Calculated properties

According to HSE06 ΔSCF on r2SCAN+rVV10 geometries, an N atom (in C9H24N3Zr; bonded to 2 C and Zr; N-C 1.45 Å, N-Zr 2.03 Å; one of 2 alike) of the adsorbed product of the step O-H* + Zr(NEtMe)4 → O-Zr(NEtMe)3* + HNEtMe on a-Ta2O5 functionalized with OH at 4.7 groups/nm² (0.79 nm⁻² coverage) (remark: its lab check passed, but had no case like this; one small patch, and a learned potential made the glass; the surface is metastable, as it has a lower form; the product may have lower forms) has a BE(N 1s) relative to E_vac of the surface prior to adsorption (single-line experimental calibration) of 402.35 eV.
According to PBEsol ΔSCF on r2SCAN+rVV10 geometries, a surface N atom (bonded to 3 Si, and to Hf of the adsorbate; 0.3 Å above the adsorbate-free surface's top heavy atom) beside intact adsorbed Hf(NMe2)4 on bare (10-10)-oriented β-Si3N4 surface (0.76 nm⁻² coverage) (remark: its lab check passed, but had no case like this; at best metastable, as a reacted form is lower; a bond of the surface opens) has a BE(N 1s) relative to E_vac of the surface prior to adsorption (single-line experimental calibration) of 404.27 eV and a XPS chemical shift of N 1s from the substrate component of 0.61 eV.
At the PBEsol ΔSCF on r2SCAN geometries level, an N atom (bonded to 4 Ti at 1.99 to 2.19 Å; 3.6 Å from the defect's centre; in the electrode's outer plane) at interstitial O (2.5 Å into the monoclinic ZrO2(010) from the electrode's outer plane) in a stack of m-ZrO2(010) with TiN(001) top and bottom electrodes and 5.5 additional O atoms per nm² (remark: atoms' shifts narrowly missed their lab check; one small model of the interface; includes a wider rearrangement of the stack; atoms move off their sites) shows a N 1s BE (vs. EF, calibrated to one measured line) of 396.41 eV, an EB(N 1s) − mean EB(N 1s, defect-free electrode interior) of -0.98 eV, an initial-state contribution to the N 1s core-level shift relative to the mean line position inside the electrode without the defect of -0.87 eV and a total minus initial-state N 1s core-level shift, both measured from the mean line inside the electrode in the defect-free model of -0.11 eV.
According to r2SCAN ΔSCF on r2SCAN+rVV10 geometries, an N atom (bonded to H, C and Si; one of 2 alike) of intact adsorbed SiH2(NHtBu)2 on bare Ru(0001) (coverage 0.63 per nm²) (remark: its lab check passed, but had no case like this; at best metastable, as a reacted form is lower) has a N 1s binding energy (referenced to the Fermi level, calibrated to one measured line) of 397.88 eV.
According to PBEsol ΔSCF on r2SCAN+rVV10 geometries, an N atom (bonded to 3 Si) of intact adsorbed trisilylamine on fluorinated monoclinic HfO2(-111), with 18.3 F per nm² (coverage 0.76 per nm²) (remark: its lab check passed, but had no case like this; the surface is metastable, as it has a lower form; a bond of the surface opens) has a BE(N 1s) relative to E_vac of the surface prior to adsorption (single-line experimental calibration) of 403.80 eV.
At the r2SCAN ΔSCF on r2SCAN+rVV10 geometries level, a surface N atom (bonded to 5 Ti, and to Ta of the adsorbate; 0.1 Å above the adsorbate-free surface's top heavy atom) beside the adsorbed product of the step Ta(NtBu)(NEt2)3 → Ta(NtBu)(NEt2)2* + NEt2* on bare TiN(100) (coverage 0.86 per nm²) (remark: its lab check passed, but had no case like this; the product may have lower forms) shows a N 1s binding energy (referenced to the Fermi level, calibrated to one measured line) of 397.77 eV, a XPS chemical shift of N 1s from the substrate component of 0.55 eV, a N 1s CLS in the initial-state approximation, relative to the substrate peak of 0.48 eV and a relaxation contribution to the N 1s chemical shift with respect to the substrate peak of 0.07 eV.
At the HSE06 ΔSCF on r2SCAN+rVV10 geometries level, an N atom (bonded to 2 H and C, and to Ga of the surface) of intact adsorbed aniline on pristine In0.5Ga0.5As (110) facet (0.69 nm⁻² coverage) (remark: its lab check passed, but had no case like this; the alloy is an ordered stand-in) shows a BE(N 1s) relative to E_vac of the surface prior to adsorption (single-line experimental calibration) of 405.32 eV.
At the HSE06 ΔSCF on r2SCAN+rVV10 geometries level, a surface N atom (bonded to H and Si, and to Sn of the adsorbate; donating an H bond to N; level with the adsorbate-free surface's top heavy atom) beside the adsorbed product of the step N-H* + Sn(NMe2)4 → N-Sn(NMe2)3* + HNMe2 on α-cristobalite SiO2(101) surface with 4.9 NH2 groups per nm² (0.61 nm⁻² coverage) (remark: its lab check passed, but had no case like this; one of several forms of this termination; the surface is metastable, as it has a lower form; the product may have lower forms) shows a BE(N 1s) relative to E_vac of the surface prior to adsorption (single-line experimental calibration) of 401.86 eV.
At the HSE06 ΔSCF on r2SCAN+rVV10 geometries level, an N atom (in C2H6N; bonded to 2 C, and to Zr of the surface; N-C 1.43 to 1.45 Å, N-surface Zr 2.13 Å) of the adsorbed product of the step Hf(NMe2)3* → Hf(NMe2)2* + NMe2* (earlier: Hf(NMe2)4 dissociates at its bond to NMe2) on bare monoclinic ZrO2(-111) (coverage 0.75 per nm²) (remark: its lab check passed, but had no case like this; the product may have lower forms) shows a BE(N 1s) relative to E_vac of the surface prior to adsorption (single-line experimental calibration) of 402.68 eV.
According to r2SCAN ΔSCF on HSE06 geometries, an N atom (bonded to 3 Si at 1.73 to 1.75 Å; 2.7 Å from the defect's centre; 0.3 Å into the amorphous SiO2 from the interface) at a regular Si-Si bond with added O (charge 0; 1.1 Å into the Si from the interface) in a stack of crystalline Si(001) with a nitrided SiO2 overlayer (remark: atoms' shifts narrowly missed their lab check; one small model of the interface) has a N 1s BE (vs. Si VBM, calibrated to one measured peak) of 397.33 eV.
At the r2SCAN ΔSCF on r2SCAN+rVV10 geometries level, an N atom (bonded to 2 H and C, and to La of the surface; donating 2 H bonds to O) of intact adsorbed aniline on (0001)-oriented hexagonal La2O3 with a hydroxylated surface carrying 10.0 OH sites per nm² (0.83 nm⁻² coverage) (remark: its lab check passed, but had no case like this; one of several forms of this termination; the surface is metastable, as it has a lower form; a bond of the surface opens; a little less sure, as it converged slowly) shows a BE(N 1s) relative to E_vac of the surface prior to adsorption (single-line experimental calibration) of 403.28 eV.
According to PBEsol ΔSCF on r2SCAN+rVV10 geometries, an N atom (in H3N2; bonded to 2 H and N, and to Ta of the surface) of the adsorbed product of the step N2H4 → NHNH2* + H* (N2H4 dissociates at a bond to H) on clean (110) surface of tantalum (0.81 nm⁻² coverage) (remark: the product may have lower forms) has a N 1s binding energy (referenced to the Fermi level, calibrated to one measured line) of 400.50 eV.